Simulation summary

Formula  Space group  Functional  Volume [Å³ per atom]
Sc8CuRuRh2  I4/mmm  PBEsol  19.2
Li3Lu2ScPt3Pb3  Imm2  PBEsol  18.2
YPt2Zn  P4/mmm  r2SCAN  17.5
SbScSe2Te  Cm, No. 8  HSE06+D3(BJ)  26.1